Simulation summary

Within r²SCAN, He migration by the interstitial mechanism in Ni3Si (Pm-3m) (at the highest saddle for diffusion in three dimensions, He next to 1 Ni and 1 Si) is found to have an energy ħω of the lower of the two He modes transverse to the diffusion path (frozen lattice) of 50 meV and a higher vibrational energy ħω of He perpendicular to the migration path (host atoms fixed) of 109 meV.
A helium interstitial defect (He_i) in Co (Fm-3m) (ferromagnetic phase, He at its ground-state site, 4 Co in its first shell) was studied in RPBE, where its He vibrational energy ħω (lowest of three modes, frozen host lattice) equals 57 meV, its second-lowest of the three local vibrational mode energies of He (host atoms fixed) equals 57 meV and its vibrational quantum hν of He in a rigid host (stiffest of three modes) equals 57 meV.